Relaxed structures from a DFT study of Hf on Mo's site beside an adatom of H in free-standing monolayer 2H-MoTe2

They can include metastable forms and reference structures, such as a clean host or a free molecule. Learned potentials proposed many of the starting structures, and made any amorphous part.

A slab (HHfMo35Te72, charge +2, net moment 1 μB), relaxed in r2SCAN+rVV10:
109
Lattice="21.2375 0 0 -10.6187 18.3922 0 0 0 20" pbc="T T F"
Te 7.079 2.039 8.148
Te 10.62 2.04 8.125
Te 14.155 2.035 8.13
Te 0.007 2.138 8.136
Te -1.777 5.143 8.113
Te 1.782 5.137 8.125
Te 5.313 5.099 8.148
Te 8.85 5.1 8.137
Te 12.39 5.103 8.136
Te 15.928 5.103 8.134
Te -3.547 8.176 8.135
Te 0.002 8.172 8.147
Te 3.545 8.172 8.134
Te 7.082 8.166 8.129
Te 10.622 8.166 8.135
Te 14.155 8.166 8.122
Te -5.307 11.229 8.133
Te -1.77 11.235 8.126
Te 1.764 11.236 8.125
Te 5.306 11.224 8.132
Te 8.85 11.228 8.14
Te 12.385 11.232 8.145
Te -0.001 14.294 8.126
Te 3.533 14.291 8.137
Te 7.061 14.274 8.135
Te -8.749 17.317 8.125
Te 8.774 17.317 8.138
Te -5.275 17.36 8.137
Te -1.763 17.363 8.136
Te 1.76 17.364 8.134
Te 5.27 17.35 8.113
Te 3.529 2.025 8.19
Te 17.707 2.033 8.169
Te -7.069 14.283 8.152
Te -3.541 14.299 8.152
Te 10.624 14.305 8.166
Mo 10.616 0.005 9.931
Mo 8.862 3.053 9.936
Mo 12.386 3.052 9.93
Mo 15.912 3.062 9.936
Mo -3.537 6.131 9.934
Mo -0.001 6.115 9.941
Mo 3.539 6.135 9.941
Mo 7.083 6.133 9.936
Mo 10.617 6.124 9.931
Mo 14.165 6.133 9.93
Mo -1.776 9.201 9.931
Mo 1.78 9.205 9.932
Mo 5.316 9.184 9.932
Mo 8.847 9.183 9.933
Mo 12.399 9.183 9.933
Mo 15.911 9.186 9.931
Mo -3.534 12.243 9.935
Mo 3.533 12.242 9.93
Mo 7.071 12.242 9.937
Mo 14.169 12.236 9.943
Mo -0.004 12.254 9.93
Mo 10.613 12.252 9.948
Mo -1.754 15.318 9.935
Mo 1.76 15.316 9.93
Mo 5.3 15.323 9.937
Mo 6.985 18.349 9.947
Mo -3.522 18.383 9.945
Mo 3.536 18.381 9.931
Mo 5.313 3.06 9.955
Mo -1.792 3.167 9.951
Mo 1.799 3.159 9.967
Mo -5.309 15.332 9.952
Mo 8.814 15.257 9.957
Mo 12.417 15.271 9.978
Hf -10.574 18.378 9.98
Mo -6.99 18.354 9.981
Te 7.097 2.042 11.741
Te 10.626 2.039 11.738
Te 14.149 2.035 11.733
Te 17.691 2.039 11.72
Te 5.319 5.116 11.739
Te 8.855 5.103 11.731
Te 12.39 5.102 11.723
Te 15.923 5.107 11.731
Te -3.548 8.179 11.727
Te 0.001 8.183 11.722
Te 3.545 8.183 11.735
Te 7.082 8.169 11.738
Te 10.622 8.163 11.729
Te 14.156 8.162 11.739
Te -5.298 11.217 11.738
Te -1.766 11.233 11.737
Te 1.764 11.238 11.735
Te 5.3 11.223 11.733
Te 8.841 11.218 11.737
Te 12.388 11.218 11.736
Te -3.523 14.289 11.73
Te 0.004 14.291 11.736
Te 3.526 14.288 11.727
Te -1.746 17.359 11.737
Te 1.76 17.362 11.726
Te 3.545 2.044 11.751
Te -0.003 2.228 11.8
Te -1.788 5.166 11.771
Te 1.788 5.17 11.773
Te -7.04 14.245 11.764
Te 7.042 14.261 11.75
Te 10.61 14.28 11.758
Te 5.251 17.348 11.763
Te 8.723 17.294 11.779
Te -5.227 17.352 11.781
H 0.463 0.039 11.887
Te -8.63 17.238 11.862

A slab (HHfMo35Te72, charge +2, net moment 1 μB), relaxed in r2SCAN+rVV10:
109
Lattice="21.2375 0 0 -10.6187 18.3922 0 0 0 20" pbc="T T F"
Te 7.084 2.049 8.147
Te 10.624 2.05 8.122
Te 14.164 2.046 8.132
Te 0.011 2.136 8.138
Te 1.789 5.14 8.136
Te 5.32 5.112 8.143
Te 8.858 5.109 8.136
Te 12.395 5.11 8.136
Te 15.935 5.116 8.13
Te -1.77 5.153 8.113
Te -3.538 8.185 8.135
Te 0.01 8.186 8.139
Te 3.552 8.183 8.134
Te 7.088 8.174 8.13
Te 10.627 8.176 8.136
Te 14.163 8.174 8.124
Te -5.299 11.237 8.136
Te -1.761 11.245 8.127
Te 1.77 11.245 8.126
Te 5.314 11.234 8.133
Te 8.86 11.24 8.147
Te 12.393 11.24 8.148
Te -7.052 14.28 8.139
Te 0.004 14.306 8.126
Te 3.543 14.302 8.145
Te 7.063 14.279 8.126
Te -8.751 17.311 8.126
Te 8.773 17.316 8.133
Te -1.759 17.373 8.135
Te 1.764 17.375 8.134
Te 5.277 17.359 8.111
Te 3.543 2.038 8.172
Te 17.713 2.04 8.168
Te -3.535 14.308 8.153
Te 10.631 14.322 8.187
Te -5.283 17.371 8.152
Mo 7.106 0.002 9.946
Mo 10.62 0.018 9.931
Mo 8.866 3.062 9.935
Mo 12.391 3.057 9.929
Mo 15.923 3.08 9.935
Mo -1.779 3.168 9.947
Mo -3.531 6.139 9.932
Mo 0 6.139 9.938
Mo 3.552 6.146 9.939
Mo 7.09 6.138 9.935
Mo 10.625 6.134 9.931
Mo 14.17 6.138 9.929
Mo -1.765 9.209 9.931
Mo 1.784 9.211 9.932
Mo 5.324 9.196 9.933
Mo 8.85 9.19 9.936
Mo 12.406 9.19 9.936
Mo 15.923 9.195 9.932
Mo -7.061 12.249 9.946
Mo 3.538 12.247 9.931
Mo -3.524 12.251 9.936
Mo 0.004 12.268 9.93
Mo 7.076 12.257 9.939
Mo -1.75 15.33 9.936
Mo 1.764 15.328 9.93
Mo 5.321 15.334 9.939
Mo 3.541 18.389 9.932
Mo 6.983 18.359 9.949
Mo 1.812 3.135 9.959
Mo 5.317 3.075 9.951
Mo 10.626 12.26 9.954
Mo -8.774 15.268 9.981
Mo -5.312 15.325 9.954
Mo 8.787 15.256 9.966
Hf -10.585 18.361 9.979
Mo -7.013 18.39 9.98
Te 10.63 2.05 11.74
Te 14.158 2.047 11.73
Te 17.699 2.05 11.718
Te 7.099 2.054 11.739
Te 5.325 5.126 11.74
Te 8.862 5.111 11.73
Te 12.396 5.109 11.723
Te 15.932 5.12 11.733
Te -3.537 8.186 11.727
Te 0.009 8.194 11.728
Te 3.551 8.19 11.734
Te 7.087 8.174 11.739
Te 10.628 8.171 11.731
Te 14.166 8.169 11.739
Te -5.288 11.224 11.738
Te -1.756 11.242 11.737
Te 1.769 11.245 11.735
Te 5.305 11.23 11.735
Te 8.848 11.227 11.738
Te 12.399 11.224 11.74
Te -3.517 14.297 11.732
Te 0.009 14.304 11.737
Te 3.533 14.298 11.722
Te -1.743 17.37 11.739
Te 1.762 17.374 11.726
Te 3.556 2.062 11.759
Te 0.003 2.193 11.78
Te -1.779 5.17 11.764
Te 1.79 5.164 11.755
Te -7.023 14.242 11.781
Te 7.037 14.258 11.769
Te 10.621 14.298 11.752
Te 8.69 17.279 11.799
Te -5.236 17.364 11.768
Te 5.252 17.357 11.768
Te -8.626 17.244 11.862
H 10.82 17.99 11.889

A slab (HHfMo35Te72, charge +2, net moment 1 μB), relaxed in r2SCAN+rVV10:
109
Lattice="21.2375 0 0 -10.6187 18.3922 0 0 0 20" pbc="T T F"
Te 7.084 2.044 8.142
Te 10.619 2.046 8.126
Te 14.159 2.045 8.143
Te 0 2.134 8.143
Te -1.779 5.149 8.114
Te 1.782 5.139 8.13
Te 5.314 5.108 8.143
Te 8.852 5.11 8.14
Te 12.39 5.108 8.139
Te 15.927 5.11 8.138
Te -3.542 8.179 8.137
Te 0.002 8.18 8.143
Te 3.548 8.182 8.135
Te 7.086 8.172 8.128
Te 10.619 8.175 8.142
Te 14.155 8.174 8.13
Te -5.305 11.232 8.141
Te -1.764 11.243 8.129
Te 1.77 11.241 8.127
Te 5.309 11.229 8.138
Te 12.39 11.238 8.149
Te -7.057 14.278 8.138
Te -3.535 14.303 8.15
Te 0.001 14.302 8.129
Te 7.058 14.277 8.134
Te -8.765 17.312 8.131
Te 8.761 17.312 8.139
Te -5.286 17.365 8.145
Te -1.762 17.372 8.139
Te 1.766 17.372 8.139
Te 5.277 17.358 8.122
Te 3.537 2.04 8.164
Te 17.712 2.034 8.177
Te 8.855 11.24 8.155
Te 3.541 14.303 8.156
Te 10.619 14.319 8.195
Mo 7.093 0 9.943
Mo 10.623 0.015 9.935
Mo 5.318 3.064 9.946
Mo 8.859 3.061 9.936
Mo 12.38 3.057 9.935
Mo 15.925 3.072 9.944
Mo -3.537 6.133 9.936
Mo -0.006 6.126 9.939
Mo 3.543 6.144 9.937
Mo 7.08 6.14 9.936
Mo 10.623 6.13 9.935
Mo 14.162 6.138 9.935
Mo -1.773 9.209 9.933
Mo 1.777 9.208 9.933
Mo 5.325 9.188 9.936
Mo 8.84 9.188 9.94
Mo 12.396 9.191 9.94
Mo 15.922 9.187 9.935
Mo -3.53 12.25 9.937
Mo 3.534 12.243 9.937
Mo -7.069 12.252 9.947
Mo 0.005 12.261 9.933
Mo 7.065 12.252 9.947
Mo -1.755 15.326 9.937
Mo 1.754 15.327 9.936
Mo 3.54 18.387 9.942
Mo 1.808 3.137 9.955
Mo -1.788 3.171 9.953
Mo 10.629 12.254 9.96
Mo -8.779 15.267 9.978
Mo -5.31 15.32 9.952
Mo 5.323 15.335 9.95
Mo 8.778 15.256 9.977
Mo -7.013 18.387 9.969
Mo 6.977 18.357 9.965
Hf 10.629 18.354 9.987
Te 7.094 2.048 11.74
Te 10.62 2.047 11.743
Te 14.151 2.049 11.736
Te 17.699 2.05 11.732
Te 5.317 5.118 11.735
Te 8.853 5.11 11.73
Te 12.389 5.108 11.73
Te 15.924 5.119 11.737
Te -3.54 8.182 11.731
Te 0.002 8.187 11.726
Te 3.546 8.186 11.734
Te 7.082 8.169 11.746
Te 10.619 8.169 11.734
Te 14.159 8.171 11.742
Te -5.294 11.222 11.737
Te -1.761 11.241 11.738
Te 1.766 11.239 11.74
Te 5.298 11.22 11.74
Te 8.845 11.225 11.741
Te 12.399 11.223 11.748
Te -3.52 14.295 11.734
Te 0.001 14.298 11.741
Te 3.527 14.295 11.726
Te -1.751 17.37 11.735
Te 1.758 17.37 11.734
Te 3.55 2.059 11.751
Te -0.001 2.191 11.781
Te -1.784 5.169 11.77
Te 1.786 5.16 11.756
Te -7.029 14.248 11.78
Te 7.029 14.248 11.781
Te 10.618 14.296 11.754
Te -8.655 17.26 11.844
Te 8.661 17.263 11.828
Te -5.248 17.36 11.765
Te 5.242 17.354 11.783
H 10.656 17.922 11.886

A slab (HHfMo35Te72, charge +2, net moment 3 μB), relaxed in r2SCAN+rVV10:
109
Lattice="21.2375 0 0 -10.6187 18.3922 0 0 0 20" pbc="T T F"
Te 10.62 2.045 8.132
Te 14.155 2.044 8.145
Te 0.006 2.131 8.148
Te 8.852 5.11 8.148
Te 12.391 5.108 8.136
Te 15.927 5.114 8.138
Te -1.78 5.155 8.119
Te -3.541 8.182 8.139
Te 0.002 8.181 8.148
Te 3.544 8.181 8.144
Te 7.084 8.172 8.134
Te 10.622 8.173 8.146
Te 14.155 8.173 8.139
Te -1.77 11.241 8.139
Te 1.765 11.241 8.133
Te 5.304 11.226 8.142
Te -7.051 14.276 8.119
Te -0.002 14.302 8.139
Te 7.048 14.269 8.126
Te -8.747 17.294 8.138
Te -1.763 17.372 8.139
Te 1.761 17.372 8.137
Te 5.266 17.354 8.115
Te 3.537 2.035 8.161
Te 7.079 2.044 8.158
Te 17.709 2.042 8.175
Te 1.784 5.132 8.152
Te 5.313 5.104 8.152
Te -5.311 11.237 8.157
Te 8.852 11.24 8.164
Te 12.392 11.244 8.154
Te -3.541 14.312 8.165
Te 3.534 14.299 8.157
Te 10.623 14.318 8.185
Te 8.767 17.31 8.157
Te -5.294 17.37 8.165
Mo 10.618 0.008 9.939
Mo 8.864 3.061 9.942
Mo 12.379 3.066 9.937
Mo 15.92 3.078 9.942
Mo -3.542 6.14 9.941
Mo -0.012 6.134 9.947
Mo 3.552 6.148 9.947
Mo 7.079 6.141 9.943
Mo 10.63 6.128 9.94
Mo 14.159 6.131 9.939
Mo -1.772 9.204 9.941
Mo 1.773 9.21 9.941
Mo 5.322 9.187 9.942
Mo 8.843 9.184 9.945
Mo 12.393 9.2 9.946
Mo 15.925 9.184 9.942
Mo 3.532 12.242 9.941
Mo -3.531 12.259 9.945
Mo 0.001 12.258 9.94
Mo 7.058 12.259 9.948
Mo -1.756 15.336 9.944
Mo 1.755 15.334 9.939
Mo 5.318 15.329 9.947
Mo 3.533 18.382 9.94
Mo 3.602 0.016 9.987
Mo 1.821 3.111 9.965
Mo 5.298 3.06 9.957
Mo -1.782 3.175 9.953
Mo -7.079 12.281 9.955
Mo 10.632 12.266 9.96
Mo -8.759 15.218 9.983
Mo 8.774 15.237 9.967
Mo -5.336 15.314 9.964
Hf -10.566 18.356 9.979
Mo -3.515 18.384 9.952
Mo 6.967 18.357 9.952
Te 7.094 2.05 11.741
Te 10.625 2.045 11.745
Te 14.151 2.046 11.733
Te 17.697 2.05 11.722
Te 5.318 5.117 11.745
Te 8.856 5.111 11.734
Te 12.392 5.107 11.74
Te 15.924 5.116 11.742
Te -3.541 8.181 11.741
Te 0.002 8.187 11.737
Te 3.543 8.187 11.742
Te 10.621 8.167 11.74
Te 14.158 8.167 11.743
Te -5.299 11.224 11.737
Te -1.765 11.239 11.744
Te 1.764 11.241 11.747
Te 5.297 11.223 11.745
Te 8.843 11.229 11.738
Te -3.523 14.302 11.739
Te 0.003 14.3 11.742
Te 3.526 14.297 11.727
Te 1.759 17.373 11.74
Te 3.55 2.062 11.781
Te 0 2.174 11.786
Te -1.787 5.167 11.774
Te 1.785 5.152 11.753
Te 7.082 8.172 11.752
Te 12.394 11.229 11.753
Te -7.025 14.24 11.82
Te 7.027 14.254 11.782
Te 10.612 14.301 11.759
Te 8.687 17.275 11.792
Te -5.242 17.365 11.771
Te -1.746 17.37 11.75
Te 5.247 17.354 11.777
Te -8.597 17.225 11.885
H 10.86 17.836 11.884

A slab (HHfMo35Te72, charge +2, net moment 1 μB), relaxed in r2SCAN+rVV10:
109
Lattice="21.2375 0 0 -10.6187 18.3922 0 0 0 20" pbc="T T F"
Te -1.784 5.162 8.13
Te 1.777 5.161 8.128
Te -5.257 17.349 8.133
Te 3.531 2.027 8.203
Te 7.081 2.038 8.16
Te 10.616 2.043 8.158
Te 14.151 2.032 8.174
Te 17.703 2.026 8.222
Te -0.004 2.152 8.166
Te 5.309 5.108 8.163
Te 8.846 5.102 8.17
Te 12.383 5.101 8.169
Te 15.922 5.107 8.168
Te -3.552 8.18 8.166
Te -0.003 8.183 8.172
Te 3.545 8.178 8.167
Te 7.081 8.169 8.171
Te 10.611 8.168 8.177
Te 14.149 8.167 8.163
Te -5.308 11.228 8.166
Te -1.768 11.238 8.158
Te 1.766 11.239 8.169
Te 5.3 11.225 8.179
Te 8.844 11.234 8.206
Te 12.379 11.232 8.194
Te -7.054 14.27 8.176
Te -3.533 14.292 8.171
Te -0.002 14.299 8.16
Te 3.529 14.293 8.191
Te -8.752 17.303 8.156
Te 5.26 17.345 8.17
Te 8.754 17.295 8.215
Te -1.761 17.367 8.166
Te 1.76 17.366 8.179
Te 7.057 14.275 8.258
Te 10.606 14.311 8.258
Mo 10.614 0.011 9.966
Mo 8.848 3.05 9.963
Mo 5.324 3.069 9.963
Mo 12.381 3.052 9.967
Mo 15.905 3.072 9.973
Mo -1.791 3.203 9.976
Mo 1.792 3.196 9.968
Mo -3.536 6.135 9.964
Mo -0.003 6.126 9.963
Mo 3.53 6.131 9.962
Mo 7.073 6.128 9.966
Mo 10.616 6.124 9.967
Mo 14.154 6.13 9.965
Mo -1.781 9.204 9.961
Mo 1.775 9.199 9.964
Mo 5.311 9.186 9.974
Mo 8.841 9.18 9.986
Mo 12.39 9.176 9.975
Mo 15.915 9.19 9.965
Mo -7.062 12.238 9.98
Mo -3.533 12.243 9.964
Mo 3.529 12.242 9.982
Mo 7.048 12.206 10.013
Mo 10.619 12.243 10.014
Mo -0.007 12.262 9.965
Mo -8.783 15.263 10.007
Mo -5.295 15.334 9.97
Mo -1.762 15.319 9.963
Mo 1.749 15.316 9.974
Mo 5.265 15.336 10.014
Mo -6.959 18.333 9.978
Mo 6.957 18.344 10.014
Hf -10.592 18.378 10.006
Mo -3.536 18.384 9.964
Mo 3.529 18.383 9.985
Mo 8.81 15.271 10.107
Te 3.537 2.039 11.735
Te 7.082 2.038 11.764
Te 10.612 2.044 11.771
Te 14.142 2.047 11.775
Te 17.693 2.072 11.754
Te 0.007 2.191 11.798
Te 5.306 5.107 11.763
Te 8.845 5.097 11.759
Te 12.384 5.101 11.762
Te 15.921 5.118 11.765
Te -1.782 5.178 11.804
Te 1.779 5.17 11.799
Te -3.548 8.181 11.761
Te -0.005 8.183 11.753
Te 3.536 8.168 11.765
Te 7.072 8.153 11.777
Te 10.618 8.153 11.774
Te 14.159 8.16 11.773
Te -5.293 11.22 11.773
Te -1.769 11.235 11.768
Te 1.749 11.229 11.771
Te 5.267 11.188 11.799
Te 8.845 11.201 11.803
Te 12.412 11.2 11.785
Te 6.919 14.194 11.823
Te 10.745 14.241 11.822
Te -7.01 14.262 11.794
Te -3.524 14.29 11.758
Te -0.015 14.296 11.773
Te 3.481 14.283 11.788
H 8.785 15.272 11.835
Te -8.721 17.318 11.841
Te -5.242 17.351 11.806
Te -1.763 17.366 11.76
Te 1.742 17.367 11.769
Te 5.229 17.362 11.84
Te 8.759 17.453 11.872

A slab (HHfMo35Te72, net moment 1 μB), relaxed in r2SCAN+rVV10:
109
Lattice="21.2375 0 0 -10.6187 18.3922 0 0 0 20" pbc="T T F"
Te 7.083 2.044 8.138
Te 10.618 2.043 8.127
Te 14.161 2.04 8.129
Te 0.004 2.131 8.132
Te 1.782 5.13 8.144
Te 5.312 5.104 8.144
Te 8.851 5.109 8.128
Te 12.391 5.107 8.132
Te 15.931 5.108 8.127
Te -1.775 5.155 8.103
Te -3.54 8.182 8.13
Te 0.004 8.183 8.133
Te 3.545 8.182 8.122
Te 7.082 8.172 8.133
Te 10.62 8.172 8.131
Te 14.157 8.174 8.127
Te -5.304 11.236 8.13
Te -1.769 11.244 8.124
Te 1.768 11.241 8.128
Te 5.305 11.231 8.125
Te 8.854 11.24 8.146
Te 12.389 11.236 8.141
Te -3.54 14.305 8.139
Te -0.003 14.303 8.126
Te 3.536 14.298 8.137
Te 7.066 14.281 8.143
Te -8.771 17.319 8.104
Te 8.771 17.319 8.131
Te -1.766 17.367 8.128
Te 1.763 17.368 8.131
Te 5.269 17.351 8.105
Te 3.539 2.036 8.163
Te 17.72 2.032 8.179
Te -7.073 14.287 8.156
Te 10.625 14.312 8.178
Te -5.3 17.375 8.163
Mo 7.11 0.003 9.937
Mo 10.617 0.001 9.924
Mo 5.319 3.059 9.943
Mo 8.855 3.069 9.927
Mo 12.389 3.056 9.922
Mo 15.917 3.073 9.929
Mo -1.766 3.184 9.941
Mo -3.535 6.136 9.924
Mo -0.016 6.142 9.931
Mo 7.087 6.13 9.927
Mo 10.62 6.129 9.924
Mo 14.166 6.134 9.922
Mo 3.548 6.161 9.931
Mo -1.768 9.208 9.923
Mo 1.778 9.201 9.924
Mo 5.307 9.196 9.926
Mo 8.851 9.189 9.929
Mo 12.39 9.188 9.928
Mo 15.926 9.195 9.924
Mo 7.058 12.24 9.934
Mo 14.171 12.234 9.938
Mo -3.533 12.256 9.928
Mo -0.002 12.262 9.923
Mo 3.539 12.251 9.925
Mo 10.629 12.252 9.948
Mo -5.298 15.314 9.945
Mo -1.764 15.325 9.928
Mo 1.76 15.321 9.924
Mo 5.298 15.332 9.934
Mo 6.974 18.333 9.943
Mo 3.537 18.384 9.927
Mo 3.562 0.003 9.972
Mo 1.813 3.109 9.953
Mo -8.818 15.299 9.975
Mo 8.815 15.266 9.961
Hf -10.581 18.359 9.975
Te 7.098 2.048 11.732
Te 10.622 2.044 11.72
Te 14.155 2.042 11.721
Te 17.706 2.042 11.696
Te 5.317 5.118 11.722
Te 8.855 5.11 11.723
Te 12.392 5.106 11.713
Te 15.928 5.114 11.721
Te 1.784 5.155 11.731
Te -3.54 8.183 11.715
Te 0.003 8.191 11.718
Te 3.543 8.189 11.73
Te 7.08 8.172 11.721
Te 10.62 8.167 11.722
Te 14.161 8.169 11.721
Te -5.293 11.223 11.728
Te -1.764 11.241 11.724
Te 1.766 11.24 11.719
Te 5.297 11.225 11.731
Te 8.844 11.226 11.726
Te 12.396 11.218 11.734
Te -7.042 14.249 11.749
Te -3.522 14.295 11.73
Te 0 14.3 11.723
Te 3.526 14.294 11.719
Te 7.041 14.261 11.743
Te 10.616 14.286 11.749
Te -5.253 17.369 11.739
Te -1.751 17.365 11.73
Te 1.76 17.367 11.717
Te 3.555 2.061 11.752
Te -0.003 2.195 11.776
Te -1.783 5.173 11.76
Te 5.244 17.35 11.764
Te 8.694 17.284 11.79
Te -8.644 17.252 11.865
H -10.385 18.064 11.897

A slab (HHfMo35Te72, net moment 1 μB), relaxed in r2SCAN+rVV10:
109
Lattice="21.2375 0 0 -10.6187 18.3922 0 0 0 20" pbc="T T F"
Te 10.619 2.047 8.14
Te 14.159 2.047 8.149
Te 0.001 2.124 8.124
Te 1.781 5.136 8.148
Te 5.312 5.113 8.144
Te 8.85 5.111 8.142
Te 12.386 5.112 8.138
Te 15.925 5.113 8.145
Te -3.54 8.184 8.136
Te 0 8.185 8.14
Te 3.54 8.183 8.141
Te 7.08 8.176 8.142
Te 10.619 8.179 8.148
Te 14.158 8.175 8.142
Te -5.305 11.235 8.145
Te -1.767 11.241 8.138
Te 1.767 11.242 8.137
Te 5.305 11.237 8.146
Te -7.052 14.279 8.134
Te 0.001 14.306 8.14
Te 3.534 14.305 8.147
Te 7.055 14.279 8.137
Te -8.763 17.316 8.137
Te 8.771 17.319 8.123
Te -1.763 17.371 8.138
Te 1.763 17.37 8.134
Te 3.531 2.041 8.179
Te 7.076 2.046 8.151
Te 17.7 2.045 8.159
Te -1.779 5.127 8.159
Te 8.851 11.243 8.151
Te 12.386 11.245 8.155
Te -3.536 14.305 8.153
Te 10.619 14.329 8.211
Te -5.287 17.365 8.15
Te 5.295 17.37 8.163
Mo 10.62 0.001 9.935
Mo 14.129 -0.002 9.941
Mo 5.312 3.08 9.949
Mo 8.853 3.067 9.937
Mo 12.385 3.072 9.936
Mo 15.928 3.073 9.946
Mo 3.552 6.15 9.941
Mo 7.081 6.134 9.938
Mo 10.619 6.131 9.937
Mo 14.152 6.132 9.937
Mo -3.554 6.158 9.94
Mo 0.007 6.157 9.943
Mo -5.306 9.194 9.937
Mo -1.77 9.202 9.936
Mo 1.768 9.206 9.937
Mo 5.309 9.196 9.938
Mo 8.844 9.198 9.941
Mo 12.394 9.197 9.941
Mo -7.066 12.255 9.948
Mo -3.531 12.255 9.939
Mo 0 12.263 9.935
Mo 3.529 12.258 9.938
Mo 7.07 12.253 9.947
Mo -1.761 15.331 9.938
Mo 1.764 15.332 9.937
Mo 5.305 15.306 9.949
Mo -3.518 18.386 9.944
Mo 17.659 0.019 9.965
Mo 1.775 3.117 9.959
Mo 19.443 3.089 9.958
Mo 10.615 12.25 9.958
Mo -8.757 15.27 9.976
Mo -5.31 15.316 9.952
Mo 8.762 15.289 9.971
Mo -7.008 18.386 9.971
Hf 10.612 18.376 9.98
Te 7.088 2.049 11.734
Te 10.62 2.046 11.731
Te 14.149 2.049 11.732
Te 3.546 2.06 11.744
Te -1.785 5.146 11.733
Te 5.316 5.123 11.741
Te 8.852 5.111 11.731
Te 12.385 5.112 11.733
Te 15.921 5.121 11.736
Te 1.785 5.155 11.747
Te -3.539 8.187 11.739
Te -0.001 8.192 11.738
Te 3.539 8.188 11.735
Te 7.078 8.174 11.735
Te 10.619 8.173 11.731
Te 14.16 8.172 11.733
Te -5.295 11.226 11.737
Te -1.764 11.24 11.734
Te 1.764 11.242 11.735
Te 5.296 11.23 11.735
Te 8.842 11.23 11.745
Te 12.394 11.231 11.743
Te -3.522 14.298 11.733
Te 0.002 14.303 11.733
Te 3.522 14.299 11.735
Te 10.616 14.309 11.732
Te -1.752 17.37 11.738
Te 1.755 17.369 11.74
Te 5.262 17.367 11.74
Te 17.684 2.061 11.756
Te 0 2.175 11.801
Te -7.025 14.25 11.782
Te 7.031 14.256 11.774
Te -8.656 17.265 11.83
Te 8.676 17.28 11.828
Te -5.248 17.36 11.761
H 10.674 17.961 11.877

A slab (HHfMo35Te72, net moment 1 μB), relaxed in r2SCAN+rVV10:
109
Lattice="21.2375 0 0 -10.6187 18.3922 0 0 0 20" pbc="T T F"
Te -1.778 5.163 8.13
Te -8.766 17.314 8.133
Te 3.543 2.032 8.175
Te 7.085 2.04 8.168
Te 10.619 2.04 8.165
Te 14.16 2.03 8.177
Te 17.724 2.022 8.244
Te -0.001 2.138 8.152
Te 1.78 5.131 8.171
Te 5.311 5.105 8.169
Te 8.851 5.105 8.164
Te 12.39 5.102 8.176
Te 15.93 5.104 8.169
Te -3.544 8.182 8.172
Te 0.003 8.184 8.166
Te 3.542 8.18 8.155
Te 7.082 8.17 8.181
Te 10.614 8.171 8.178
Te 14.153 8.172 8.167
Te -5.306 11.235 8.17
Te -1.768 11.242 8.159
Te 1.769 11.24 8.174
Te 5.301 11.225 8.178
Te 8.846 11.239 8.204
Te 12.382 11.238 8.197
Te -7.059 14.282 8.183
Te -3.53 14.3 8.167
Te -0.002 14.301 8.162
Te 3.529 14.295 8.189
Te 5.265 17.341 8.17
Te 8.772 17.301 8.229
Te -5.286 17.368 8.178
Te -1.76 17.364 8.158
Te 1.765 17.366 8.183
Te 7.059 14.279 8.261
Te 10.613 14.316 8.271
Hf 0.067 0.001 10.01
Mo 3.584 0.002 9.98
Mo 10.611 -0.001 9.964
Mo 12.387 3.05 9.966
Mo 1.814 3.107 9.971
Mo 5.314 3.059 9.962
Mo 8.855 3.065 9.961
Mo 15.908 3.075 9.974
Mo -1.751 3.21 9.978
Mo -3.534 6.133 9.963
Mo -0.02 6.144 9.962
Mo 7.084 6.121 9.963
Mo 10.614 6.124 9.965
Mo 14.166 6.133 9.964
Mo 3.548 6.158 9.96
Mo -1.766 9.208 9.959
Mo 1.778 9.194 9.961
Mo 5.296 9.185 9.97
Mo 8.85 9.189 9.983
Mo 12.39 9.179 9.974
Mo 15.921 9.195 9.964
Mo -7.059 12.244 9.98
Mo 3.535 12.248 9.978
Mo 7.046 12.205 10.009
Mo 10.619 12.236 10.014
Mo -3.53 12.254 9.962
Mo -0.007 12.262 9.962
Mo -8.782 15.295 10.009
Mo -5.287 15.314 9.971
Mo -1.76 15.324 9.961
Mo 1.751 15.314 9.972
Mo 5.259 15.332 10.012
Mo 6.959 18.322 10.018
Mo -3.509 18.385 9.962
Mo 3.538 18.381 9.985
Mo 8.808 15.275 10.107
Te 17.713 2.07 11.736
Te 3.552 2.046 11.765
Te 7.087 2.041 11.754
Te 10.614 2.041 11.761
Te 14.15 2.045 11.772
Te 0.011 2.181 11.817
Te 1.783 5.143 11.755
Te 5.309 5.105 11.753
Te 8.849 5.1 11.761
Te 12.39 5.102 11.752
Te 15.928 5.117 11.764
Te -1.777 5.182 11.805
Te -3.54 8.184 11.751
Te 0.001 8.186 11.754
Te 3.533 8.171 11.77
Te 7.073 8.155 11.761
Te 10.621 8.155 11.769
Te 14.163 8.164 11.766
Te -5.289 11.227 11.768
Te -1.768 11.238 11.762
Te 1.753 11.23 11.76
Te 5.268 11.189 11.792
Te 8.843 11.205 11.801
Te 12.415 11.205 11.781
Te 6.925 14.196 11.814
Te 10.748 14.247 11.808
Te -7.014 14.273 11.79
Te -3.519 14.297 11.76
Te -0.014 14.296 11.766
Te 3.482 14.283 11.786
H 8.79 15.3 11.832
Te -5.269 17.369 11.762
Te -1.762 17.363 11.765
Te 1.745 17.366 11.763
Te 5.232 17.355 11.843
Te -8.733 17.33 11.87
Te 8.777 17.462 11.865
